Q: What does r2SCAN give for hexagonal Mn₄CdGaC₂ (space group P6̄m2)?
A: The calculated energy gap is 0.00 eV.